Simulation summary

Ca6 Ge1 Pd2 (P31m) was studied in mBEEF, where its electronic DOS in a window of about ±0.4 eV centered on the Fermi energy equals 0.552 states/eV per atom.
Hf substituting for Sc in ScIn (P4/mmm) (1 in 16) was studied in r2SCAN+rVV10, where its electronic DOS in a window of about ±0.4 eV centered on the Fermi energy equals 0.793 states/eV per atom.
Within r2SCAN-L, Ar(i)× in C1 N4 Ti8 (R-3m) (26-atom supercell) is found to have an electronic DOS in a window of about ±0.4 eV centered on the Fermi energy of 0.567 states/eV per atom.
Within LDA, Ag1 Au3 Sn3 (R-3) is found to have an electronic DOS in a window of about ±0.4 eV centered on the Fermi energy of 0.358 states/eV per atom.
Within HSE, Ir(i)× in Ir1 Y8 Zn2 (P-1) (33-atom supercell) is found to have an electronic DOS in a window of about ±0.4 eV centered on the Fermi energy of 0.632 states/eV per atom.
Within r²SCAN, Cu1 Ir1 Ni6 (Fmmm) is found to have an electronic DOS in a window of about ±0.4 eV centered on the Fermi energy of 1.087 states/eV per atom, a spin polarization P close to the Fermi level of -58.72 % and a largest on-site spin moment of 0.763 Bohr magnetons.
Pd(Al)× in Al1 Pd5 Pt2 (Pbam) (32-atom supercell) was studied in r²SCAN, where its electronic DOS in a window of about ±0.4 eV centered on the Fermi energy equals 1.104 states/eV per atom.
Tl2Fe3S4 (C2/m) was studied in LDA, where its electronic DOS in a window of about ±0.4 eV centered on the Fermi energy equals 0.787 states/eV per atom.
Within rVV10, Bi(Ta) (site 1 of 2) in Cr1 Se4 Ta2 Te2 (P3m1) (1 in every 8 substituted) is found to have an electronic DOS in a window of about ±0.4 eV centered on the Fermi energy of 0.559 states/eV per atom, a spin polarization P close to the Fermi level of 22.78 %, a cell spin magnetic moment of 7.489 Bohr magnetons and a largest on-site spin moment of 2.275 Bohr magnetons.
Al(Ni)× in Al1 Ga2 Ni1 (P21/m) (24-atom supercell) was studied in GGA-PBEsol, where its electronic DOS in a window of about ±0.4 eV centered on the Fermi energy equals 0.325 states/eV per atom.
Mo substituting for V (site 2 of 3) in V7Ir (I4/mmm) (1 in 28) was studied in GGA-PBEsol, where its electronic DOS in a window of about ±0.4 eV centered on the Fermi energy equals 0.908 states/eV per atom.
Within r²SCAN, As3 Ca6 O2 (Fmmm) is found to have an electronic DOS in a window of about ±0.4 eV centered on the Fermi energy of 0.518 states/eV per atom.
Within MS-B86bl, Ge(Ir)× (6-fold site) in Ge6 Ir7 Ti4 (Im-3m) (34-atom supercell) is found to have an electronic DOS in a window of about ±0.4 eV centered on the Fermi energy of 0.640 states/eV per atom.
Within GGA-PBEsol, Ti2NiPd5 (I4/mmm) (remark: doubtful: the average over energy may be far from the value at the Fermi level itself, and can even change the other way) is found to have an electronic DOS in a window of about ±0.4 eV centered on the Fermi energy of 0.847 states/eV per atom.
Ge3 Pd1 Sr1 (Fmm2) was studied in GGA-PBEsol, where its electronic DOS in a window of about ±0.4 eV centered on the Fermi energy equals 0.331 states/eV per atom.
Within HSE, v(Ti)× (next to 3 C) in Al2 C1 N2 Ti5 (R-3m) (40-atom supercell) is found to have an electronic DOS in a window of about ±0.4 eV centered on the Fermi energy of 0.440 states/eV per atom.
Within HSE, Va(V)× (site 1 of 3) in Rh5 V3 (Amm2) (32-atom supercell) is found to have an electronic DOS in a window of about ±0.4 eV centered on the Fermi energy of 0.506 states/eV per atom, a spin polarization P close to the Fermi level of 21.90 %, a cell spin magnetic moment of 12.62 Bohr magnetons and a largest on-site spin moment of 2.020 Bohr magnetons.
Within optB88-vdW, Au12 In1 Mg3 (P4/mmm) is found to have an electronic DOS in a window of about ±0.4 eV centered on the Fermi energy of 0.312 states/eV per atom.
Within r2SCAN+D3(BJ)-ATM, Se(S) in 1T-NbS2 (1 in every 18 substituted) is found to have an electronic DOS in a window of about ±0.4 eV centered on the Fermi energy of 0.520 states/eV per atom.
C2 Ge1 Hf4 Si1 (P-6m2) was studied in HSE12, where its electronic DOS in a window of about ±0.4 eV centered on the Fermi energy equals 0.289 states/eV per atom.
Within HSE, Ta3V3Si2 (R32) is found to have an electronic DOS in a window of about ±0.4 eV centered on the Fermi energy of 0.912 states/eV per atom, a highest Γ-point phonon frequency of the simulation cell of 310.9 cm^-1 and an E_mix (ref. V3Si and Ta3Si, both Pm-3n) of 41.00 meV per atom.
Within r²SCAN, Si(i)× in Mg15 Si1 (P-6m2) (48-atom supercell) is found to have an electronic DOS in a window of about ±0.4 eV centered on the Fermi energy of 0.372 states/eV per atom.
Within mTASK, Au2 Cu1 Sn3 (C2/m) is found to have an electronic DOS in a window of about ±0.4 eV centered on the Fermi energy of 0.321 states/eV per atom.
Bi3 Cd2 Ge2 P1 (C2) was studied in AM05, where its electronic DOS in a window of about ±0.4 eV centered on the Fermi energy equals 0.141 states/eV per atom.